First-principles data

compound	space group	system	theory	result	experimental value
vanadium dioxide(R)	-	(001) face, film thickness 4.3 Å	DFT-PBE	work function φ 4.9 eV	VO2 (P21/c): work function 4.81 eV
Th₂Ga(101) surface	#140	film thickness 9.1 Å	DFT-PBEsol	electronic DOS in a window of about ±0.2 eV centered on the Fermi energy 1.160 states/eV per atom	-